Simulation summary

Calculations on charge-compensated Pb-doped tetragonal ZrO$_2$ (P42/nmc) with Pb on 9.38% of cation sites and vacancies on 4.69% of O sites (fully relaxed Zr$_{29}$Pb$_3$O$_{61}$ supercell, one special quasi-random structure) with r2SCAN+rVV10 (remark: the tetragonal cell is distorted, and is tetragonal only on average) yield an effective CN of Pb of 6.0, an average bond length l$_{av}$ of Pb of 2.441 Å, an effective CN of Zr of 6.6, an average bond length l$_{av}$ of Zr of 2.150 Å, an effective CN of O of 3.4 and an average bond length l$_{av}$ of O of 2.158 Å.

Calculations on a Ruddlesden-Popper Sr$_2$TiO$_4$ supercell (4 f.u.) in which Pb replaces 1 of the Sr atoms (stress-free, space group Cm) with r2SCAN+rVV10 (remark: not checked against measurements) yield an effective coordination number (ECN) of lead of 6.7, a largest lead shift from the ideal position of 0.23 Å, a mean distance between titanium and its coordinating neighbours of 1.954 Å, a minimum first-shell bond length R$_{min}$ of Ti of 1.889 Å, an effective coordination number (ECN) of titanium of 5.9 and a largest titanium shift from the ideal position of 0.06 Å.